DFT results

HSE06 gives the Pd_Ga defect in GaN (charge +1, spin 1, about C3v symmetry, nucleus: N with 4 Ga at 1.93 to 1.95 Å, 4.92 Å from the atom with the most spin, mean of 6 alike) a ¹⁴N isotropic hyperfine coupling constant of 1.55 MHz, a ¹⁴N dipolar HFCC A_dip (A∥ = A_iso + 2A_dip) of 0.60 MHz, a ¹⁴N nuclear quadrupole coupling constant of 0.11 MHz, a η_EFG of 0.53, an atomic spin population (Voronoi partitioning) of 0.021 electrons and a s-projected spin magnetization within the atom's PAW sphere of 0.001 electrons.
HSE06 gives the Mg_Al–Ti_Al center in AlN (charge -1, spin 1/2, about Cs symmetry, nucleus: N with 3 Al at 1.87 Å and 1 Ti at 2.09 Å, 2.09 Å from the atom with the most spin) a ¹⁴N isotropic hyperfine coupling constant of -3.05 MHz, a ¹⁴N dipolar HFCC A_dip (A∥ = A_iso + 2A_dip) of 1.20 MHz, a ¹⁴N nuclear quadrupole coupling constant of 0.29 MHz, a η_EFG of 0.42, an atomic spin population (Voronoi partitioning) of 0.028 electrons and a s-projected spin magnetization within the atom's PAW sphere of -0.001 electrons.
r2SCAN on HSE06 geometries gives the C_N–Mg_B center in hexagonal BN (at the measured lattice, charge +1, spin 1/2, about Cs symmetry, nucleus: N with 2 B at 1.44 Å and 1 Mg at 2.01 Å, with the most spin, mean of 2 alike) (remark: in a test radical the isotropic part was over 25% off the all-electron value) a ¹⁴N isotropic hyperfine coupling constant of 59.3 MHz and a ¹⁴N dipolar HFCC A_dip (A∥ = A_iso + 2A_dip) of 23.8 MHz.
HSE06 predicts that B on Si's site next to Ge on Si's site in beta-Si3N4 in P63/m (charge 0, spin 1/2, about Cs symmetry, nucleus: N with 1 B at 1.58 Å and 2 Si at 1.73 Å, 2.59 Å from the atom with the most spin, mean of 2 alike) has a ¹⁴N isotropic hyperfine coupling constant of 3.23 MHz, a ¹⁴N dipolar HFCC A_dip (A∥ = A_iso + 2A_dip) of 1.71 MHz, a ¹⁴N nuclear quadrupole coupling constant of -2.56 MHz, a η_EFG of 0.40, an atomic spin population (Voronoi partitioning) of 0.027 electrons and a s-projected spin magnetization within the atom's PAW sphere of 0.002 electrons.